Simulation summary

## Hf2ZrTaSe8 (space group Pm, No. 6), 2D slab, N = 2 layers
vdW-DF2 results
vacuum work function: 5.31 eV

## CsSmS2 (space group R-3m, No. 166), (11-20) surface plane, slab thickness = 4.2 Å
HSE12s results
net spin moment: 1.25 Bohr magnetons per atom